Computed values

crystal; space group; system; method; net spin on all the C atoms [electrons]; net spin on all the F atoms [electrons]; net spin on all the P atoms [electrons]; net spin on all the Si atoms [electrons]
4H-SiC; P63mc; F on C's site next to P on Si's site, 4H polytype, charge +1, spin 1/2, on the hexagonal site of Si and the quasi-cubic site of C, about C1 symmetry; HSE; 0.21; 0.07; 0.08; 0.63